Calculated properties

According to r²SCAN+rVV10, non-crystalline Sn0.75In0.16Zn0.09O1.83 (remark: a learned potential made the glass) has a glass-limit thermal conductivity at 300 K from Cahill's formula of 0.97 W m-1 K-1, a high-T Cahill-Watson-Pohl minimum thermal conductivity of 1.1 W m-1 K-1, a longitudinal sound velocity of 5.23 km s⁻¹ and a shear sound velocity of 2.73 km s⁻¹.

At the r²SCAN+rVV10 level, non-crystalline C0.71H0.15Si0.14 (mass density 2.812 g cm⁻³) (remark: a learned potential made the glass; the glass is under strong stress) shows a glass-limit thermal conductivity at 300 K from Cahill's formula of 1.9 W m-1 K-1, a high-T Cahill-Watson-Pohl minimum thermal conductivity of 3.8 W m-1 K-1, a longitudinal sound velocity of 12.1 km s⁻¹ and a shear sound velocity of 7.10 km s⁻¹.